Computed values

Within PBEsol, Reuss's bound at 300 K, NaCl-type tin antimonide is found to have a Reuss lower bound on the bulk modulus at T = 300 K from GGA-PBEsol of 55 GPa.

ScAu₂Al (Fm3̄m, no. 225) was studied in PBEsol, Reuss's bound at 300 K, where its Reuss lower bound on the bulk modulus at T = 300 K from GGA-PBEsol equals 123 GPa.

Within PBEsol, Reuss's bound at 300 K, delta′-LiAl₃ is found to have a Reuss lower bound on the bulk modulus at T = 300 K from GGA-PBEsol of 62 GPa.